DFT results

RbKHgTe [F$\bar{4}$3m], substitutional Sr impurity at the K site, 1 in 8 by r2SCAN+D3(BJ) (remark: doubtful) → substitution energy 0.2 eV
rhombohedral double perovskite Ba$_2$BiTaO$_6$, substitutional Ni impurity at the Ta site, 1 in 4 by r²SCAN → substitution energy 8.9 eV
Cd$_3$Zn$_2$S$_5$ [Cm], substitutional In impurity at the Cd site (site 2 of 3), 1 in 9 by r2SCAN+D3(BJ) → substitution energy 1.1 eV
Ca$_4$LuB$_3$O$_{10}$ [Cm], substitutional Al impurity at the B site (site 2 of 2), 1 in 6 by TM (remark: doubtful: it includes the strain energy of another functional's geometry) → substitution energy 0.4 eV
B2 PdAl [Pm$\bar{3}$m], substitutional Ga impurity at the Al site, 1 in 16 by optB88-vdW (remark: doubtful: it includes the strain energy of another functional's geometry) → substitution energy 0.7 eV
Y$_2$ZrSb$_3$ [I4/mmm], substitutional Bi impurity at the Sb site (next to 2 Y and 4 Zr), 1 in 15 by PET-OMat-S (machine-learned potential) → substitution energy 0.6 eV
Rh2Si [Pnma], Ga substituting for Si, 1 in 8 by PBEsol → substitution energy 1.0 eV
Sr$_2$TaRuO$_6$ [Fm$\bar{3}$m], substitutional Nb impurity at the Ta site, 1 in 4 by PBEsol → substitution energy 0.3 eV
wurtzite-stannite MgCu$_2$SiS$_4$, substitutional Cr impurity at the Si site, 1 in 4 by LDA (remark: doubtful: it includes the strain energy of another functional's geometry) → substitution energy 1.3 eV
Ba3Mg4Zn4 [I-42m], K substituting for Ba, 1 in 9 by PBEsol → substitution energy 0.9 eV
φ-AgIn$_2$ [I4/mcm], substitutional Al impurity at the Ag site, 1 in 8 by AM05 (remark: doubtful: it includes the strain energy of another functional's geometry) → substitution energy 0.3 eV
In$_3$Ga$_2$As$_4$Sb [R3m], substitutional Ge impurity at the Ga site (site 2 of 2), 1 in 8 by PBEsol → substitution energy 1.1 eV
WAl$_5$ [P6$_3$22], substitutional Nb impurity at the Al site (site 3 of 3), 1 in 30 by TM (remark: doubtful: it includes the strain energy of another functional's geometry) → substitution energy 0.5 eV
HfNi$_2$Si$_2$ [I4/mmm], substitutional Na impurity at the Hf site, 1 in 5 by r²SCAN → substitution energy 2.6 eV
MgCd$_2$ZnTe$_4$ [P1], substitutional Ag impurity at the Mg site, 1 in 4 by PBEsol → substitution energy 2.1 eV
cubic palladium diselenide, substitutional Lu impurity at the Pd site, 1 in 8 by LDA (remark: doubtful: it includes the strain energy of another functional's geometry) → substitution energy -2.0 eV
Sc$_6$P$_2$As$_3$Sb [P$\bar{1}$], substitutional Te impurity at the As site (site 1 of 2), 1 in 9 by SevenNet-0 (machine-learned potential) → substitution energy 0.2 eV
aluminum monoselenide [P6$_3$mc], substitutional Br impurity at the Se site (site 4 of 4), 1 in 24 by r2SCAN+D3(BJ) → substitution energy 1.3 eV
wurtzite indium(III) arsenide [P6$_3$mc], substitutional Cu impurity at the In site, 1 in 18 by r2SCAN+D3(BJ)-ATM (remark: doubtful) → substitution energy 1.9 eV
Yb$_3$Si$_5$ [P31m], substitutional Ge impurity at the Si site (3-fold site), 1 in 15 by r2SCAN+SOC (remark: doubtful: it includes the strain energy of another functional's geometry) → substitution energy 0.1 eV
wolframite-type magnesium tungsten oxide, substitutional Y impurity at the W site, 1 in 8 by r²SCAN (remark: doubtful: two programs disagree under PBEsol) → substitution energy 4.3 eV
CaLa$_2$CSn [P2/m], substitutional In impurity at the Sn site, 1 in 6 by r²SCAN → substitution energy 1.1 eV
Ca2Ir4CuGe3 [C222], Al substituting for Ge (4-fold site), 1 in 9 by mBEEF (remark: doubtful: it includes the strain energy of another functional's geometry) → substitution energy -0.3 eV
CaHfIr [P4/nmm], substitutional Ta impurity at the Hf site, 1 in 8 by LDA (remark: doubtful: it includes the strain energy of another functional's geometry) → substitution energy 0.7 eV